* orthorhombic Ba$_3$(CO$_3$)Cl$_4$ (space group Pnma, #62): r2SCAN hole effective mass along [100] 1.6 mₑ